Q: What does ωB97M-V/SMD//B3LYP-D4 give for the reaction of HBr with GeH2(OH)–SGeH3 (model compound for GeS2) that cleaves the Ge–S linkage in aqueous solution (direct mechanism with no adduct intermediate, 3 additional explicit waters, preformed etchant complex at 1 mol/L) (remark: this method missed its lab check)?
A: The gas-phase electronic contribution to the activation free energy at 25 °C is -36.2 kJ mol⁻¹, the ΔΔG‡_solv (continuum model, 25 °C) is 70.4 kJ mol⁻¹, the vibrational zero-point term in the activation Gibbs energy at T = 25 °C is -8.6 kJ mol⁻¹, the finite-temperature enthalpy correction to the Gibbs free energy barrier (without ZPVE) at 25 °C is 4.9 kJ mol⁻¹ and the −TΔS‡ at 25 °C is 43.1 kJ mol⁻¹.